Computed values

Formula	Space group	System	Theory	Remark	Result
Tl3AsSe3 (thallium arsenic selenide)	R3m	-	DFT (PBE)	-	hole conductivity effective mass (directional harmonic mean) 0.458 m_0
K3Sb (potassium antimonide)	P6_3/mmc	at a pressure of 4 GPa	DFT (PBE)	doubtful	hole conductivity effective mass (directional harmonic mean) 1.234 m_0
Zr3Se2S4	P-1	-0.5% biaxial strain in the (001) plane	PBE+D3(BJ)	-	hole conductivity effective mass (directional harmonic mean) 0.490 m_0; energy difference ΔE with respect to the unstrained lattice 0.702 meV/atom; average in-plane stress (tensile positive) -0.760 GPa
SrCaZrTiO6	P-42c	-	r²SCAN+D3(BJ)-ATM	doubtful	hole conductivity effective mass (directional harmonic mean) 1.464 m_0